With r2SCAN, we obtain for Ti₃TaIn₂ [P4/mmm] a net magnetic moment μ of 0.00 μB per atom.
With r2SCAN, we obtain for Sr₅In₄ [C2/m] an intraband plasma frequency of 2.18 eV, an rms Fermi velocity ⟨v_F²⟩^(1/2) of 3.09 ×10⁵ m/s, a λ × ρ0 of 34.6 ×10⁻¹⁶ Ω m², a minimum plasma frequency of 1.56 eV, a largest principal plasma frequency of 2.79 eV and a ρ0λ along the best axis of 21.7 ×10⁻¹⁶ Ω m².
Calculations on Hf8C5N3 [R-3m] with r2SCAN yield an Im ε_inter at ħω = 3 eV of 7.1 and an Im ε_inter at ħω = 5 eV of 7.2.
Calculations on La₃Pd₂Au [R3̄c] with r2SCAN yield an Im ε_inter at ħω = 3 eV of 7.1 and an Im ε_inter at ħω = 5 eV of 5.7.
Calculations on SrMg₂Ir [Cmcm] with r2SCAN yield an average Sr Bader charge of 1.26 e, an average Mg Bader charge of 1.18 e and an average Ir Bader charge of -3.63 e.
Calculations on Ba₃IrZn [P2₁/m] with r2SCAN+rVV10 yield a resistivity × MFP, worst axis of 43.3 ×10⁻¹⁶ Ω m².
With r2SCAN+U, we obtain for BiCu(PO₄)₂ [P2₁/m] a density of states at the Fermi level with spin-orbit coupling of 0.16 per eV per atom.
With r2SCAN, we obtain for Zr₃GeAs₂ [Immm] an average volume per atom of 20.4 A^3/atom.
Calculations on Li₃Mn₂PuSe₆ [C2/m] with r2SCAN yield a formation energy from the elements of -1.26 eV/atom.
Calculations on NpAm(PO₄)₂ [P1̄] with HSE06 yield a calculated E_gap of 1.15 eV.
Calculations on CaAg2SiSe4 [I222] with HSE06 yield a calculated E_gap of 0.80 eV.
Calculations on YPd₆Cu [P4/mmm] with r2SCAN yield an average Y Bader charge of 1.74 e, an average Pd Bader charge of -0.34 e and an average Cu Bader charge of 0.31 e.
With r2SCAN, we obtain for LaYNiPt [Amm2] an EFG Vzz (Ni) of 3.77 ×10²¹ V/m², an EFG asymmetry (Ni) of 0.66, a Ni quadrupolar coupling magnitude of 14.8 MHz and a highest NQR transition frequency for Ni of 7.91 MHz.
Calculations on KPbMnCl₅ [C2/c] with r2SCAN+U+rVV10 yield an electron effective mass m* of 3.40 m₀.
Calculations on HfTiMoAl [F4̄3m] with r2SCAN yield a density of states at the Fermi energy of 0.66 per eV per atom.
With r2SCAN+rVV10, we obtain for Eu3GaP3 [Cmce] a mean Bader basin volume V_Bader of Eu of 20.8 Å³, a mean Bader basin volume V_Bader of Ga of 13.3 Å³ and a mean Bader basin volume V_Bader of P of 31.4 Å³.
With r2SCAN, we obtain for GdMoO₄F [P2₁/c] an electron density-of-states effective mass of 6.6 m₀, an effective density of states in the conduction band at 300 K of 4.3e+20 cm^-3, a spacing of the two lowest conduction bands in the spin channel of the CBM of 0.00 eV, an effective mass (holes) of 4.3 m₀, a hole DOS mass mdh of 5.2 m₀ and a NV (300 K) of 3e+20 cm^-3.
Calculations on Ni₇Zn₃ [C2/m] with r2SCAN yield a n(Ni 3d) per atom summed over filled states of 8.9, an occupied Ni 3d band center relative to the Fermi level of -1.82 eV, a n(Zn 3d) per atom summed over filled states of 10 and an occupied Zn 3d band center relative to the Fermi level of -7.31 eV.
With r2SCAN, we obtain for Y₃Pt₂ [P3̄m1] an intraband plasma frequency of 3.84 eV, an rms Fermi velocity ⟨v_F²⟩^(1/2) of 5.59 ×10⁵ m/s, a λ × ρ0 of 19.1 ×10⁻¹⁶ Ω m², a minimum plasma frequency of 3.78 eV, a largest principal plasma frequency of 3.96 eV and a ρ0λ along the best axis of 18.3 ×10⁻¹⁶ Ω m².
Calculations on SrBe₂MnF₈ [C2/m] with r2SCAN+U yield a hole effective mass along the b axis of 14 m₀.
With r2SCAN, we obtain for Ta5Ga2Sb [Fmmm] a shortest Ta–Ta bond length of 2.55 angstrom, a shortest Ga–Ga bond length of 2.58 angstrom, a dNN(Ta–Ga) of 2.67 angstrom and a dNN(Ta–Sb) of 2.80 angstrom.
Calculations on MnPu₂N₂Te₂ [C2/m] with r2SCAN yield a calculated E_gap of 0.00 eV.
With r2SCAN, we obtain for Nb6MnRh [Pm-3] an average volume per atom of 17.1 A^3/atom.
Calculations on Ba₂AuS₃ [Immm] with r2SCAN+rVV10 yield a real part of the relative permittivity at 633 nm of 5.0 and an imaginary part of the dielectric constant at a wavelength of 633 nm of 0.93.